- the reactant complex of the gas-phase reaction Ru(dmbd)(CO)2 + Si(NH2)(OSiH3)3 → RuH(NHSi(OSiH3)3)(dmbd)(CO)2, singlet; second reactant: a molecular model of an amino group on oxide; surface modeled: silicon oxynitride; dmbd: 2,3-dimethylbutadiene: PBE0-D3(BJ)//ωB97X-D3(BJ) (remark: not checked against measurements) enthalpy at 298 K relative to the separated reactants -101.1 kJ/mol
- Si(001)-(2×1):H with non-rebonded SB steps, reaction SnCl4(g) + H* → SnCl3* + HCl(g) (exchange with a surface group; the two bonds swap partners) at a surface Si atom at a step's edge, lateral cell area of 4.73 nm²: r2SCAN+rVV10 length of the new Sn-Si bond in the product 2.63 Å
- reaction Ru(C6H6)(chd)* → Ru(cyclo[CCHCHCHCHCH])(chd)* + H* on Ru(0001) precovered with 2.5 CN per nm², 1.59 nm² cell, chd: 1,3-cyclohexadiene: harmonic transition-state theory on RPBE//rev-vdW-DF2 (remark: any barrier to entering the layer is left out) log10 of the reaction probability per collision from the gas (300 °C, if the layer doesn't block it) -10.5
- gas-phase EI fragmentation pathway In(NCO)₂ + e⁻ → [In(NCO)]⁺ + NCO + 2e⁻: B2GP-PLYP-D3(BJ)//ωB97X-D3(BJ) (remark: not checked against measurements) thermochemical threshold energy at 0 K 11.17 eV
- Ruddlesden-Popper Ca2ZrO4, (001) film at 0% biaxial strain, space group Pbca, the ideal Ruddlesden-Popper cell's axes a ≤ b, single domain at 0 K and fixed strain: DFT-LDA (remark: not checked against measurements) mean static permittivity 20.7, static permittivity normal to the film 15.0, static permittivity along a 23.6, static permittivity along b 23.6, static permittivity along c 15.0
- TiO₂ (structure type α-PbO₂) with Si-for-Ti substitution at a level of 1 Si per 8 f.u., fully relaxed, space group C2: r2SCAN+rVV10 (remark: not checked against measurements; the α-PbO2-type cell's phonons weren't tested) shortest lattice constant 4.488 Å, middle lattice constant 4.833 Å, longest lattice constant 5.425 Å, volume per formula unit 29.42 Å³, largest displacement from an ideal site 0.16 Å
- the gas-phase dissociation Se(CF3)⁻ → Se⁻ + CF3: ωB97M-V//ωB97X-D3(BJ) (remark: not checked against measurements) dissociation energy at 0 K 3.60 eV
- two-atom system of uncharged Ca and Sr in free space, lowest electronic state found, head-on collision, vs. center-of-mass energy: scalar-relativistic MP2 (remark: not checked against measurements) distance of closest approach (at 1000 eV) 0.556 Å
- the gas-phase dissociative ionization e⁻ + Ir(CO)3 → Ir(CO)2 + CO⁺ + 2 e⁻: CCSD(T)//ωB97X-D3(BJ) (remark: not checked against measurements) thermochemical threshold energy at 0 K 15.32 eV
- amorphous HfO2 with 6.7 OH per nm², reaction O-H* + MoCl5 → O-MoCl4* + HCl, 1.19 nm² cell, gas at 10 Pa: transition-state theory on r2SCAN+rVV10 (remark: this method missed its lab check on sticking probabilities; one patch of a glass that a learned potential made; other bonds change too; the saddle may be that of another motion; with estimated vibrations) log10 of the reverse rate constant in s⁻¹ (250 °C) 10.6
- CH₃Cl/Al₃Sc(111) with mixed Al/Sc termination: detailed balance with unit sticking on rev-vdW-DF2 (remark: this method missed its lab check on binding energies) log10 of the desorption rate constant in s⁻¹ (200 °C) 9.1, log10 of the desorption rate constant in s⁻¹ (300 °C) 10.0, log10 of the desorption rate constant in s⁻¹ (400 °C) 10.6
- bare amorphous InGaZnO4, surface Zn atom (bonded to 3 O, and to O of the adsorbate; 1.7 Å below the adsorbate-free surface's top heavy atom) beside intact adsorbed HCOOH, coverage 0.86 per nm²: HSE06 ΔSCF on r2SCAN+rVV10 geometries (remark: its lab check passed, but had no case like this; one small patch, and a learned potential made the glass; at best metastable, as a reacted form is lower) core-level Zn 2p3/2 binding-energy shift (relative to the substrate's own line) 0.46 eV
- α-GaN, substitutional Si on the N site (Si_N), charge 0, spin 1/2, about C1 symmetry, nucleus: Ga with 3 N at 1.95 Å and 1 Si at 2.22 Å, 2.22 Å from the atom with the most spin: r2SCAN on HSE06 geometries (remark: the isotropic part lacks core polarization; in a test radical the isotropic part was over 25% off the all-electron value) isotropic ⁶⁹Ga hyperfine coupling a -56.5 MHz, axial ⁶⁹Ga hyperfine coupling b (A∥ = a + 2b) -2.44 MHz
- single Cl-for-O substitution in an amorphous oxide with cation composition In:Ga:Zn = 2:1:2, charge +1, as a chloride ion, with Cl bonded to Ga at 2.20 Å, In at 2.69 Å, Zn at 2.79 Å: r2SCAN meta-GGA (remark: a learned potential made the glass) highest harmonic wavenumber of the defect's atoms, with the host held 325 cm-1, Bader charge of that Cl -0.63 e
- aqueous cleavage of the Si-O bond of SiF3-OGe(OH)3 (a cluster model of SiGe's oxide) by water (helped by H3PO4), 3 additional explicit H₂O, etchant at 1 mol L⁻¹, associative reaction path: ωB97M-V/C-PCM//B3LYP-D4 (remark: this method missed its lab check) Gibbs energy of the third intermediate relative to the separated reactants (adduct, 25 °C) 37.3 kJ/mol, Gibbs energy of the fourth transition state relative to the separated reactants (H transfer, 25 °C) 45.0 kJ/mol, Gibbs energy of the fourth intermediate relative to the separated reactants (adduct, 25 °C) 37.3 kJ/mol, Gibbs energy of the fifth intermediate relative to the separated reactants (adduct, 25 °C) 49.6 kJ/mol, Gibbs energy of the product complex relative to the separated reactants (25 °C) 46.2 kJ/mol
- gas-phase reaction SiClI3 → SiClI + I2: optB88-vdW//PBE0-D3(BJ) (remark: not checked against measurements) reaction enthalpy at 298 K 244.9 kJ/mol
- the 180° domain wall on (11-20) in wurtzite Al0.833Sc0.167N, the armchair inversion boundary, one random arrangement of 240 sites: r2SCAN+rVV10 mean bond length of Al (inside a domain) 1.901 Å, mean bond length of Sc (inside a domain) 2.059 Å, mean bond length of Al (at the wall) 1.895 Å, mean bond length of Sc (at the wall) 2.052 Å
- amorphous Ga-Zn oxide (Ga:Zn = 2:1), Zn atom (bonded to 4 O; 2.85 Å from the defect) at interstitial H (charge +1; as a hydroxyl; nearest metals Ga at 2.4 Å, Zn at 2.5 Å, Ga at 2.7 Å, Ga at 2.8 Å and Zn at 2.8 Å): r2SCAN meta-GGA (remark: such values missed their lab check; a learned potential made the glass) quadrupole coupling C_Q of ⁶⁷Zn 32.9 MHz, field-gradient asymmetry η 0.24
- zinc-blende InP, substitutional O on the P site (O_P), q = -1: r2SCAN meta-GGA on-site force constant of O (in any direction) 4.7 eV/Å²
- amorphous In-Ga oxide (In:Ga = 1:1), In atom (bonded to 6 O at 2.10 to 2.55 Å), defect-free, quenched sample 4: r2SCAN meta-GGA (remark: such values missed their lab check, which had only other elements; a learned potential made the glass; the sign means little, as η is near 1) quadrupole coupling C_Q of ¹¹⁵In -141 MHz, field-gradient asymmetry η 0.99
- bulk SiGe (F-43m) in which 1.56% of the germanium sites are occupied by bismuth (impurity density 3.7×10²⁰ cm⁻³), ordered alloy phase, periodic dopants in the neutral charge state, undoped r2SCAN lattice vectors, spin-orbit effects omitted: HSE06 on r2SCAN geometries (remark: this method missed its lab check) Fermi level above the valence band edge 1.184 eV, optical effective mass of the electrons 0.317 m_e, unscreened plasma energy 1.26 eV
- Ir(111) with its terrace covered by 1.0 Br per nm², etch step *Ir + *Br → IrBr(g) (the Ir is an adatom, and takes Br from the terrace), A = 1.02 nm² per surface cell: rev-vdW-DF2//r2SCAN+rVV10 (remark: not checked against measurements; its electronic state is in doubt) reaction energy (to the adsorbed products, before desorption) -0.37 eV, reaction energy (to the adsorbed product in its lowest form found) -0.82 eV
- cation–anion codoped Pca2₁ ZrO₂ (Y on 3.12% of cation sites, F on 1.56% of anion sites), unstressed, a single quasi-random Zr₃₁YO₆₃F supercell, uniform P reversal in which polar and spacer layers trade places: r2SCAN+rVV10 mean travel of the anions relative to the cations 0.569 Å, effective charge of an anion over its travel -1.95 e
- hydroxylated m-ZrO₂(-111) surface (4.5 bridging OH/nm²), bis(cyclopentadienyl)ruthenium adsorbed, slab cell with a surface area of 1.33 nm²: transition-state theory on optB88-vdW//r2SCAN+rVV10 (remark: not checked against measurements) Arrhenius activation energy of molecular desorption (250 °C) 0.78 eV, log10 of the rate constant of molecular desorption in s⁻¹ (150 °C) 7.3, log10 of the rate constant of molecular desorption in s⁻¹ (250 °C) 9.1, log10 of the rate constant of molecular desorption in s⁻¹ (350 °C) 10.3, log10 of the rate constant of molecular desorption in s⁻¹ (450 °C) 11.1
- Sc in place of Al paired with Sc in place of Al at the 180° domain wall on (11-20) in wurtzite AlN, the armchair inversion boundary, charge 0, defect at (0.333, 0.667, 0) and (-0.333, 0.333, -0.5) of the non-polar parent's cell, one defect per 107 Å² of wall, wall moving held flat: PBEsol on r2SCAN+rVV10 geometries (remark: not checked against measurements) highest overall climb for the wall to pass the defect (easier direction) 1.996 eV, highest overall climb for the wall to pass the defect (harder direction) 2.015 eV, barrier for the same area of wall without the defect 1.873 eV
- orthorhombic Si₂Zr (space group Cmcm), random vacancies on the Zr sublattice, 5.9 defects per 100 lattice sites, i.e. 18% of the Zr sublattice: DFT (PBEsol) typical distance from Zr to the nearest Zr 3.45 Å, typical distance from Zr to the nearest Si 2.66 Å, typical distance from Si to the nearest Si 2.47 Å
- CH₃N(CH)CH₃(ads) → CH₃N(C)CH₃(ads) + H(ads) on the Rh(111) surface: harmonic transition-state theory on rev-vdW-DF2 (remark: this method missed its lab check on barriers) log10 of the forward rate constant in s⁻¹ (200 °C) 10.0, log10 of the forward rate constant in s⁻¹ (300 °C) 10.7, log10 of the forward rate constant in s⁻¹ (400 °C) 11.2, log10 of the backward rate constant in s⁻¹ (300 °C, per site at unit coverages) 3.2
- the reactant complex of the gas-phase ligand exchange Ir(acac)(cod) + AlH3 → IrH(cod) + AlH2(acac), singlet; acac: acetylacetonate, cod: 1,5-cyclooctadiene: PW6B95-D3(BJ)//ωB97X-D3(BJ) (remark: not checked against measurements) enthalpy at 298 K relative to the separated reactants -81.0 kJ/mol
- the aqueous cleavage of the Al-O bond of Al(OH)2(H2O)-OSi(OH)3 (a cluster model of a silicate of Al) by two HF, 3 further explicit waters, etchant at 1 mol/L, its parts already together, a path on which the metal first binds the new group: ωB97M-V/SMD//B3LYP-D4 (remark: this method missed its lab check; includes the metal's uptake of water; the metal may hold too few waters; forms with a further bridge, which can be much lower, were left out) electronic energy of the third intermediate relative to the separated reactants (with the bond whole and a new group other than water on the metal) -152.3 kJ/mol, electronic energy of the fourth transition state relative to the separated reactants (Al-O breaks) -146.0 kJ/mol, electronic energy of the product complex relative to the separated reactants -161.2 kJ/mol
- orthorhombic Si₂Ti (space group Fddd), V_Ti–N complex, N coordinated by 2 Si, vacancy formation energy included, N referenced to N₂ gas and removed Ti to elemental Ti: RPBE on rescaled r2SCAN geometries (remark: not checked against measurements) solution energy (without zero-point energy) 4.22 eV, solution energy (with zero-point energy from r2SCAN) 4.24 eV
- reaction 3/2 [Al(N(CH3)2)3]2(g) + Ni(CH2CHCH2)2(g) + 5/2 H2(g) → NiAl(s) + 2 Al(CH2CHCH2)(N(CH3)2)2(g) + 5 HN(CH3)2(g): RPBE//rev-vdW-DF2 (remark: this method missed its lab check, putting depositions too far uphill) electronic reaction energy -0.25 eV, reaction free energy with each gas at 1 bar (200 °C) -2.44 eV, reaction free energy with each gas at 1 bar (300 °C) -2.97 eV, reaction free energy with each gas at 1 bar (400 °C) -3.48 eV
- amorphous Al₂O₃ surface at a coverage of 7.2 OH per nm², Xe atom (no bond to the surface) of reacted XeF2 (split into Xe (with no bond to the surface) and 2 × F (on Al)), θ = 0.90 nm⁻²: r2SCAN+rVV10 (remark: one small patch, and a learned potential made the glass; the surface is metastable, as it has a lower form; other products may be lower) height above the adsorbate-free surface's top heavy atom 0.9 Å